DFT results

Task: estimate the transition-state theory on ωB97M-V//r2SCAN+rVV10 result for tris(dimethylamino)silane adsorbed on amorphous SiO2 film surface with an areal OH density of 4.1/nm² (in-plane cell area 1.45 nm², pressure of the gas 10 Pa) (remark: not checked against measurements; one patch of a glass that a learned potential made; the slab has a lower form).
Answer: log10 of the equilibrium site occupancy (fraction of sites) by the intact molecule at 250 °C, neglecting reactions -4.7

Task: estimate the transition-state theory on r2SCAN+rVV10 result for MoO2Cl2 adsorbed on a full inhibitor layer of butylphosphonic acid (bound by BuPO3H2 → PC4H10O3* + ½ H2; 5.4 per nm²) on clean (110) facet of W (in-plane cell area 1.48 nm², pressure of the gas 10 Pa) (remark: not checked against measurements; the adsorbed precursor is ionized, so this holds only at about one per cell; with estimated vibrations).
Answer: log10 of the equilibrium site occupancy (fraction of sites) by the intact molecule at 400 °C, neglecting reactions -5.1